a (112)-oriented Ru2TiSb surface (space group I4/mmm, No. 139) was studied in r2SCAN, where its WF equals 4.19 eV.
Within r2SCAN, the (0001) surface of In2Zr6N3S6 (space group R-3) is found to have a WF of 3.99 eV.
Within r2SCAN, a (011)-oriented NiPdSi2 surface (space group P21/m, No. 11) (non-spin-polarized) is found to have a WF of 4.76 eV.
Within r2SCAN, a (201)-oriented Mn3Ga4 surface (space group C2/m, No. 12) is found to have a WF of 4.27 eV.